DFT results

r2SCAN predicts that Ti6MoCo in #139 has a states at the Fermi level of 1.02 per eV per atom. r2SCAN predicts that Hf2TiNi2 in P4/mbm has a states at the Fermi level of 0.97 per eV per atom. r2SCAN gives Sc6In2ON in #225 a states at the Fermi level of 0.57 per eV per atom. r2SCAN gives Ag2AuGa in #123 a states at the Fermi level of 0.30 per eV per atom. r2SCAN predicts that RuPt2 in I4/mmm has a states at the Fermi level of 1.24 per eV per atom. r2SCAN gives CaZr4Ir5 in #123 a states at the Fermi level of 0.65 per eV per atom. r2SCAN predicts that Pd12CuGa3 in #123 has a states at the Fermi level of 0.82 per eV per atom. r²SCAN+rVV10 gives Sc4Bi2SbSe in P2/m a states at the Fermi level of 0.32 per eV per atom. r2SCAN gives Ca3LaPd2 in #26 a states at the Fermi level of 0.75 per eV per atom. r2SCAN predicts that CaRh5As2 in #71 has a states at the Fermi level of 0.57 per eV per atom. r2SCAN gives SrPd3Si in #129 a states at the Fermi level of 0.33 per eV per atom. r2SCAN predicts that Ba3Au2Al7 in R-3m has a states at the Fermi level of 0.46 per eV per atom.